At the r2SCAN+D3(BJ)-ATM+SOC level, the (100) surface of InGa2P3 (C2) (11.8 Å film) (remark: doubtful: it includes the strain energy of another functional's geometry) shows a surface energy σ of 0.93 J/m2.

According to DFT (PBEsol), the (11-20) facet of rhombohedral YMn2Si (R3m, rhombohedral) (9.6 Å film) (remark: doubtful) has a surface energy σ of 2.14 J/m2.

According to DFT-LDA, the (11-20) facet of trigonal YCu3P2 (P-3m1, trigonal) (5.9 Å film) (remark: doubtful: it includes the strain energy of another functional's geometry) has a surface energy σ of 1.43 J/m2.

At the PET-OMat-S (machine-learned potential) level, the (10-11) surface of Ce2N2Se (P-3m1) (9.1 Å film) shows a surface energy σ of 1.06 J/m2.

According to hybrid DFT (HSE06), the (100) surface of Ca3Ir2B (C2/c) (9.0 Å film) (remark: doubtful: it includes the strain energy of another functional's geometry) has a surface energy σ of 1.05 J/m2.

At the vdW-DF-C09 level, the (10-10) facet of hexagonal Au2Cu (P-62m, hexagonal) (13.0 Å film) (remark: doubtful: it includes the strain energy of another functional's geometry) shows a surface energy σ of 1.69 J/m2.

At the DFT (r2SCAN) level, the (010) surface of Sc3Hf2NbN6 (C2/m) (4.7 Å film) shows a surface energy σ of 3.18 J/m2.

According to r2SCAN+D3(BJ), the (111) facet of L12 VRh3 (8.7 Å film) has a surface energy σ of 2.99 J/m2.